DFT results

Calculations on CaMn3Ge (P4/nmm) with r2SCAN meta-GGA yield a magnetic moment of 0.0 μB per atom. With r2SCAN meta-GGA, we obtain for GaSi (P1̄, No. 2) a magnetic moment of 0.0 μB per atom.